DFT results

According to r²SCAN, AlP [#136] (+0.5% equibiaxial strain in (100)) has an elastic strain energy of 0.446 meV atom⁻¹ and a mean in-plane stress σ$_{∥}$ (positive = tensile) of 0.675 GPa.

According to GGA-PBEsol, SrRu2Si2 [I4/mmm] (remark: doubtful: it relaxed to a cell whose proportions differ from the given one's by over 8%) has a DOS near E$_{F}$ (about ±0.4 eV) of 0.419 states/eV per atom and a highest zone-center phonon frequency of the computed cell of 413.8 cm^-1.

According to r²SCAN+SOC, Ru$_{2}$PtGa$_{4}$ [#139] has a DOS near E$_{F}$ (about ±0.2 eV) of 0.403 states/eV per atom.

According to PET-MAD-S 1.6 (machine-learned potential), Hf$_{2}$MoTiN$_{2}$ [#38] has a mean atomic volume of 13.7 Å3/atom.